First-principles data

crystal & space group & case & theory & remark & result \\
\hline
hydroxylated α-Al$_{2}$O$_{3}$ (0001) facet with bridge-bonded OH at a surface concentration of 15.3/nm² & - & C atom (in a molecule with no bond to the surface; bonded to 3 H and C; one of 3 alike) of intact adsorbed (2,4-dimethylpentadienyl)(ethylcyclopentadienyl)ruthenium, adsorbed at a surface density of 0.73 × 10¹⁴ per cm² & PBEsol ΔSCF on r2SCAN+rVV10 geometries & not checked against measurements & core-level C 1s binding-energy shift (relative to C bonded to 3 H and C in gaseous Ru(EtCp)(dmpd), C-C 1.50 Å) -0.69 eV \\
fluorinated (001) surface of monoclinic HfO$_{2}$ with a bridging F coverage of 7.6 nm⁻² & - & C atom (bonded to 2 H and 2 C; one of 2 alike) of intact adsorbed Ru(EtCp)2, adsorbed at a surface density of 0.95 × 10¹⁴ per cm² & HSE06 ΔSCF on r2SCAN+rVV10 geometries & not checked against measurements; one of several forms of this termination; the surface is metastable, as it has a lower form & core-level C 1s binding-energy shift (relative to C bonded to 2 H and 2 C in gaseous Ru(EtCp)2) -0.10 eV \\
bare hexagonal La$_{2}$O$_{3}$(0001) surface & - & C atom (in C2H6N; bonded to 3 H and N, and to La of the surface; C-N 1.45 Å, C-surface La 3.11 Å) of the adsorbed product of the step Hf(NMe2)4 → Hf(NMe2)3* + NMe2*, adsorbed at a surface density of 0.83 × 10¹⁴ per cm² & PBEsol ΔSCF on r2SCAN+rVV10 geometries & not checked against measurements; the product may have lower forms; a little less sure, as it converged slowly & core-level C 1s binding-energy shift (relative to C bonded to 3 H and N in gaseous Hf(NMe2)4, a mean over 8 such atoms) -0.69 eV \\
bare Si(100) slab with p(2×2) dimer buckling & - & C atom (bonded to H and 2 C) of intact adsorbed Pt(MeCp)Me3, adsorbed at a surface density of 0.85 × 10¹⁴ per cm² & HSE06 ΔSCF on r2SCAN+rVV10 geometries & not checked against measurements; partly dissociated, with a bond stretched by over 18%; at best metastable, as a reacted form is lower & core-level C 1s binding-energy shift (relative to C bonded to H, 2 C and Pt in gaseous Pt(MeCp)Me3, 1.43, 1.43 and 2.33 Å from its heavy neighbours) -1.04 eV \\
hydroxylated MgO(111) surface with 13.1 bridging OH groups per nm² & - & C atom (bonded to 2 H, C and Zn; one of 2 alike) of intact adsorbed ZnEt2, adsorbed at a surface density of 1.09 × 10¹⁴ per cm² & r2SCAN ΔSCF on r2SCAN+rVV10 geometries & not checked against measurements & core-level C 1s binding-energy shift (relative to C bonded to 2 H, C and Zn in gaseous ZnEt2) -2.70 eV; initial-state part of the C 1s shift (relative to C bonded to 2 H, C and Zn in gaseous ZnEt2) -1.79 eV; final-state (screening) part of the C 1s shift (relative to C bonded to 2 H, C and Zn in gaseous ZnEt2) -0.91 eV \\
SiO$_{2}$ (nitrided) on SiC (4H polytype, (11$\bar{2}$0) plane) & - & C atom (bonded to 1 H at 1.11 Å and 3 Si at 1.94 to 1.98 Å; bonded to the added H; 3.8 Å into the 4H-SiC from the interface) at interstitial H (charge +1; 4.8 Å into the 4H-SiC from the interface) in a stack & r2SCAN ΔSCF on HSE06 geometries & atoms' shifts narrowly missed their lab check; one small model of the interface & core-level C 1s binding-energy shift (relative to the same atom without the defect) 1.68 eV \\
pristine AlN(10$\bar{1}$0) & - & C atom (bonded to O and Mo; C-O 1.21 Å, C-Mo 1.95 Å; one of 2 alike) of intact adsorbed Mo(CO)6, adsorbed at a surface density of 1.08 × 10¹⁴ per cm² & PBEsol ΔSCF on r2SCAN+rVV10 geometries & not checked against measurements; a bond of the surface opens & core-level C 1s binding-energy shift (relative to C bonded to O and Mo in gaseous hexacarbonylmolybdenum) -2.66 eV \\
pristine GaN(10$\bar{1}$0) & - & C atom (bonded to 3 F and C; one of 2 alike) of intact adsorbed hexafluoroacetylacetone (enol), adsorbed at a surface density of 1.01 × 10¹⁴ per cm² & HSE06 ΔSCF on r2SCAN+rVV10 geometries & not checked against measurements; at best metastable, as a reacted form is lower; less sure, as electrons probably drifted into a level that the hole pulls down & core-level C 1s binding-energy shift (relative to C bonded to 3 F and C in gaseous Hhfac, a mean over 2 such atoms) -2.01 eV \\
4H-SiC & P63mc & C on Si's site next to F on C's site, 4H polytype, charge -1, on the C site with 4 Si at 1.88 to 1.90 Å and the Si site with 4 C at 1.89 to 1.90 Å, atom: C with 3 C at 1.61 to 1.62 Å, part of the defect & r2SCAN ΔSCF & such values missed their lab check & core-level C 1s binding-energy shift (relative to the mean over C's sites in the perfect crystal) 0.77 eV; initial-state part of the C 1s shift (relative to the mean over C's sites in the perfect crystal) 1.38 eV; final-state (screening) part of the C 1s shift (relative to the mean over C's sites in the perfect crystal) -0.61 eV \\
hydroxylated α-cristobalite SiO$_{2}$(101) (single silanols, 4.9 OH/nm²) & - & C atom (bonded to H, 2 C and Sc; C-C 1.42 to 1.43 Å, C-Sc 2.44 Å) of intact adsorbed Sc(MeCp)3, adsorbed at a surface density of 0.61 × 10¹⁴ per cm² & HSE06 ΔSCF on r2SCAN+rVV10 geometries & not checked against measurements; partly dissociated, with a bond stretched by over 18% & core-level C 1s binding-energy shift (relative to C bonded to H, 2 C and Sc in gaseous Sc(MeCp)3, 1.41, 1.41 and 2.50 Å from its heavy neighbours) -1.08 eV \\
hydroxylated monoclinic ZrO2(-111), with 4.5 bridging OH per nm² & - & C atom (bonded to 3 H and Hf) of intact adsorbed Hf(MeCp)2Me(OMe), coverage 0.75 per nm² & PBEsol ΔSCF on r2SCAN+rVV10 geometries & not checked against measurements & core-level C 1s binding-energy shift (relative to C bonded to 3 H and Hf in gaseous Hf(MeCp)2Me(OMe)) -0.57 eV \\
hydroxyl-covered anatase TiO$_{2}$(001) with a terminal OH density of 4.7 × 10¹⁴ cm⁻² & - & C atom (bonded to 2 H and 2 C; one of 2 alike) of intact adsorbed BuOH, adsorbed at a surface density of 0.78 × 10¹⁴ per cm² & r2SCAN ΔSCF on r2SCAN+rVV10 geometries & not checked against measurements; the real surface's full reconstruction is left out & core-level C 1s binding-energy shift (relative to C bonded to 2 H and 2 C in gaseous BuOH, a mean over 2 such atoms) -0.11 eV; initial-state part of the C 1s shift (relative to C bonded to 2 H and 2 C in gaseous BuOH, a mean over 2 such atoms) 0.97 eV; final-state (screening) part of the C 1s shift (relative to C bonded to 2 H and 2 C in gaseous BuOH, a mean over 2 such atoms) -1.08 eV \\
adsorbate-free β-Ga$_{2}$O$_{3}$(010) & - & C atom (in C6H16NSi; bonded to H, N and 2 C; C-N 1.51 Å, C-C 1.52 to 1.53 Å) of reacted SiH3(NiPr2) (split into C6H16NSi (on Ga and O) and H (on Ga)), adsorbed at a surface density of 0.73 × 10¹⁴ per cm² & r2SCAN ΔSCF on r2SCAN+rVV10 geometries & not checked against measurements; the surface is metastable, as it has a lower form; other products may be lower & core-level C 1s binding-energy shift (relative to C bonded to H, N and 2 C in gaseous SiH3(NiPr2)) -0.03 eV; initial-state part of the C 1s shift (relative to C bonded to H, N and 2 C in gaseous SiH3(NiPr2)) 1.09 eV; final-state (screening) part of the C 1s shift (relative to C bonded to H, N and 2 C in gaseous SiH3(NiPr2)) -1.12 eV \\
bare Pt(111) surface & - & C atom (bonded to 3 H and Si; one of 2 alike) of intact adsorbed SiMe2(NMe2)2, adsorbed at a surface density of 0.94 × 10¹⁴ per cm² & RPBE ΔSCF on r2SCAN+rVV10 geometries & not checked against measurements & core-level C 1s binding-energy shift (relative to C bonded to 3 H and Si in gaseous SiMe2(NMe2)2, after adding the adsorbate-free surface's work function) 0.21 eV \\
hydroxyl-terminated bixbyite In$_{2}$O$_{3}$(111) with 3.4 bridging OH groups per square nanometer & - & C atom (in C2H3O2; bonded to 3 H and C) of reacted acetic acid (split into C2H3O2 (on In) and H (on O)), adsorbed at a surface density of 0.56 × 10¹⁴ per cm² & PBEsol ΔSCF on r2SCAN+rVV10 geometries & not checked against measurements; other products may be lower & core-level C 1s binding-energy shift (relative to C bonded to 3 H and C in gaseous AcOH) -1.60 eV \\
Si-terminated bare CoSi$_{2}$(111) surface (outermost trilayer Si-Co-Si) & - & C atom (in C4CoO4; bonded to O and Co; C-O 1.14 Å, C-Co 1.78 Å; one of 4 alike) of reacted Co2(CO)8 (split into 2 × C4CoO4 (on Co and Si)), adsorbed at a surface density of 0.91 × 10¹⁴ per cm² & r2SCAN ΔSCF on r2SCAN+rVV10 geometries & not checked against measurements; other products may be lower & core-level C 1s binding-energy shift (relative to C bonded to O and Co in gaseous Co2(CO)8, a mean over 6 such atoms, after adding the adsorbate-free surface's work function) -1.87 eV; initial-state part of the C 1s shift (relative to C bonded to O and Co in gaseous Co2(CO)8, a mean over 6 such atoms, after adding the adsorbate-free surface's work function) 0.31 eV; final-state (screening) part of the C 1s shift (relative to C bonded to O and Co in gaseous Co2(CO)8, a mean over 6 such atoms, after adding the adsorbate-free surface's work function) -2.18 eV \\
bare W(110) surface & - & C atom (in C5H13O2Si; bonded to 2 H and 2 C) of reacted Si(nPr)(OMe)3 (split into C5H13O2Si (on W) and CH3O (on W)), adsorbed at a surface density of 0.67 × 10¹⁴ per cm² & r2SCAN ΔSCF on r2SCAN+rVV10 geometries & not checked against measurements; other products may be lower; a charge-transfer final state, so the main line may lie higher & core-level C 1s binding-energy shift (relative to C bonded to 2 H and 2 C in gaseous Si(nPr)(OMe)3, after adding the adsorbate-free surface's work function) -0.71 eV; final-state (screening) part of the C 1s shift (relative to C bonded to 2 H and 2 C in gaseous Si(nPr)(OMe)3, after adding the adsorbate-free surface's work function) -1.60 eV \\
a-InGaZnO$_{4}$ with OH coverage of 6.9 nm⁻² & - & C atom (bonded to 3 H and N; C-N 1.46 Å; one of 2 alike) of intact adsorbed Hf(NEtMe)4, adsorbed at a surface density of 0.43 × 10¹⁴ per cm² & HSE06 ΔSCF on r2SCAN+rVV10 geometries & not checked against measurements; one small patch, and a learned potential made the glass; the surface is metastable, as it has a lower form; at best metastable, as a reacted form is lower & core-level C 1s binding-energy shift (relative to C bonded to 3 H and N in gaseous Hf(NEtMe)4, a mean over 4 such atoms) -0.92 eV \\
gaseous isobutene & - & C atom (bonded to 3 C), molecule in vacuo & all-electron r2SCAN ΔSCF on r2SCAN+rVV10 geometries & - & core-level C 1s binding-energy shift (relative to C bonded to 4 H in gaseous CH4) -0.12 eV \\
bare Ir(111) surface & - & C atom (in C11H10Co2O5; bonded to 2 C and 2 Co) of the adsorbed product of the step CCTBA → CO* + C11H10Co2O5* (CCTBA dissociates at its Co-C bond), adsorbed at a surface density of 0.98 × 10¹⁴ per cm² & r2SCAN ΔSCF on r2SCAN+rVV10 geometries & not checked against measurements; the product may have lower forms & core-level C 1s binding-energy shift (relative to C bonded to 2 C and 2 Co in gaseous CCTBA, after adding the adsorbate-free surface's work function) -1.27 eV; initial-state part of the C 1s shift (relative to C bonded to 2 C and 2 Co in gaseous CCTBA, after adding the adsorbate-free surface's work function) 0.70 eV; final-state (screening) part of the C 1s shift (relative to C bonded to 2 C and 2 Co in gaseous CCTBA, after adding the adsorbate-free surface's work function) -1.97 eV \\
amorphous Si$_{3}$N$_{4}$ (NH$_{2}$: 4.3 nm⁻², NH: 4.3 nm⁻²) & - & C atom (in a molecule with no bond to the surface; bonded to 2 O and C) of intact adsorbed acetic acid, adsorbed at a surface density of 0.86 × 10¹⁴ per cm² & PBEsol ΔSCF on r2SCAN+rVV10 geometries & not checked against measurements; one small patch, and a learned potential made the glass; the surface is metastable, as it has a lower form; less sure, as electrons probably drifted into a level that the hole pulls down & core-level C 1s binding-energy shift (relative to C bonded to 2 O and C in gaseous AcOH) -2.38 eV \\
bare Ru(0001) surface & - & C atom (bonded to H, O and 2 C; C-O 1.43 Å, C-C 1.51 to 1.52 Å; one of 3 alike) of intact adsorbed Hf(OiPr)4, adsorbed at a surface density of 0.63 × 10¹⁴ per cm² & PBEsol ΔSCF on r2SCAN+rVV10 geometries & not checked against measurements & core-level C 1s binding-energy shift (relative to C bonded to H, O and 2 C in gaseous Hf(OiPr)4, after adding the adsorbate-free surface's work function) -0.44 eV \\
a-Si$_{2}$N$_{2}$O carrying 1.7 NH$_{2}$, 3.4 OH and 3.4 NH groups per square nanometre & - & C atom (bonded to H, O and C, and to N of the surface) of intact adsorbed MeCHO, adsorbed at a surface density of 0.85 × 10¹⁴ per cm² & PBEsol ΔSCF on r2SCAN+rVV10 geometries & not checked against measurements; one small patch, and a learned potential made the glass; the surface is metastable, as it has a lower form; at best metastable, as a reacted form is lower & core-level C 1s binding-energy shift (relative to C bonded to H, O and C in gaseous MeCHO) -1.39 eV \\
hydroxylated (0001) slab of wurtzite ZnO (bridging OH: 5.6 nm⁻²) & - & C atom (in C10H14InO4; bonded to H and 2 C; one of 2 alike) of the adsorbed product of the step O-H* + In(acac)3 → O-In(acac)2* + Hacac, adsorbed at a surface density of 0.92 × 10¹⁴ per cm² & PBEsol ΔSCF on r2SCAN+rVV10 geometries & not checked against measurements; the slab has an unscreened polarization field; the product may have lower forms & core-level C 1s binding-energy shift (relative to C bonded to H and 2 C in gaseous In(acac)3) -1.56 eV \\